crystal  case  method  remark  result
shorted FeCAP made of (001)-oriented Pca21 Hf0.5Zr0.5O2 and (111)-oriented, tantalum-terminated TaN electrodes  abrupt-interface monodomain model, ordered alloy 8 cation planes thick, TaN (rock salt) epitaxially strained to the film, P vs. cubic fluorite, added F coverage of 1/2 per outermost cation at the upper interface, P toward the lower interface  PBEsol on r²SCAN+rVV10 geometries  not checked against measurements; an electrode reconstructed; an electrode reconstructed in the reference capacitor; includes any change in the interface's reconstruction  energy change from the stoichiometric interface (relative to F2 at 0 K, uncorrected) -3.82 eV per F added
amorphous In-Ga-Zn-O (In:Ga:Zn = 1:4:1)  In atom (bonded to 5 O at 2.01 to 2.46 Å), defect-free, melt-quenched sample 5  r2SCAN  such values missed their lab check, which had only other elements; a learned potential made the glass  indium-115 quadrupolar coupling C_Q 390 MHz; quadrupole asymmetry parameter η 0.39